First-principles data

Task: estimate the HSE06+D3(BJ) result for C10H6Tl2F4N4 (C2/m) (at 4 GPa).
Answer: conduction-band effective mass 1.38 m0